Calculated properties

crystal, system, theory, remark, result
Pca2_1 ZrO2(111) ferroelectric capacitor with Si-terminated NiSi2(111) electrodes under short-circuit boundary conditions, "6 cation planes thick, fluorite-type NiSi2 strained to fit the film, abrupt single-domain model, polarization counted from cubic fluorite, at the interface that the polarization points toward", r²SCAN+rVV10, not checked against measurements; the electrode is strained by up to 5.6%, areal density of contacts from the film's O to the electrode's Si 4.4 per nm²; shortest length of contacts from the film's O to the electrode's Si 1.69 Å; mean length of contacts from the film's O to the electrode's Si 1.73 Å; areal density of contacts from the film's Zr to the electrode's Si 19.7 per nm²; shortest length of contacts from the film's Zr to the electrode's Si 2.89 Å; mean length of contacts from the film's Zr to the electrode's Si 3.16 Å
Pca2_1 HfO2(001) ferroelectric capacitor with Si-terminated NiSi2(001) electrodes under short-circuit boundary conditions, "8 cation planes thick, fluorite-type NiSi2 strained to fit the film, abrupt single-domain model, polarization counted from cubic fluorite, at the interface that the polarization points away from", r²SCAN+rVV10, not checked against measurements; the electrode is strained by up to 6.7%; an electrode reconstructed, areal density of contacts from the film's O to the electrode's Si 7.6 per nm²; shortest length of contacts from the film's O to the electrode's Si 1.67 Å; mean length of contacts from the film's O to the electrode's Si 1.67 Å; areal density of contacts from the film's Hf to the electrode's Si 15.3 per nm²; shortest length of contacts from the film's Hf to the electrode's Si 2.98 Å; mean length of contacts from the film's Hf to the electrode's Si 3.13 Å
a shorted capacitor of polar (Pca21) Hf0.5Zr0.5O2 (001) between Si-ended MoSi2(001) electrodes, "8 cation planes thick, ordered alloy, tetragonal MoSi2 strained to fit the film, abrupt single-domain model, polarization counted from cubic fluorite, at the interface that the polarization points toward", r²SCAN+rVV10, not checked against measurements; the film reconstructed here, areal density of contacts from the film's O to the electrode's Si 3.8 per nm²; shortest length of contacts from the film's O to the electrode's Si 1.71 Å; mean length of contacts from the film's O to the electrode's Si 1.71 Å; areal density of contacts from the film's Zr to the electrode's Si 9.5 per nm²; shortest length of contacts from the film's Zr to the electrode's Si 2.67 Å; mean length of contacts from the film's Zr to the electrode's Si 2.97 Å
Pca2_1 HfO2(001) ferroelectric capacitor with Si-terminated MoSi2(001) electrodes under short-circuit boundary conditions, "8 cation planes thick, tetragonal MoSi2 strained to fit the film, abrupt single-domain model, polarization counted from cubic fluorite, at the interface that the polarization points toward", r²SCAN+rVV10, not checked against measurements; the film reconstructed here, areal density of contacts from the film's O to the electrode's Si 3.8 per nm²; shortest length of contacts from the film's O to the electrode's Si 1.71 Å; mean length of contacts from the film's O to the electrode's Si 1.72 Å; areal density of contacts from the film's Hf to the electrode's Si 17.2 per nm²; shortest length of contacts from the film's Hf to the electrode's Si 2.64 Å; mean length of contacts from the film's Hf to the electrode's Si 2.93 Å